First-principles data

crystal  space group  theory  result
Cs3NaHBr5  P63/m  HSE06  calculated least direct gap 5.50 eV
MoTcRh2  I4/mmm  r2SCAN  net magnetic moment 0.00 μB/atom